{"formula": "Al2Ga5As6Sb", "sg": "Cm, #8", "case": "Ga_Al^0 center (next to 4 As), 42-atom supercell", "xc": "hybrid DFT (HSE06)", "mean outward shift of the defect site's first shell of neighbours [Å]": 0.004, "largest shift of a host atom [Å]": 0.005}